DFT results

InScCu4 (F-43m) / MACE-MPA-0 (machine-learned potential) / average volume per atom: 14.9 Å^3/atom
CsCl-type rhodium aluminide, -1% biaxial strain in the (110) plane / r2SCAN+rVV10 / average volume per atom: 13.0 Å^3/atom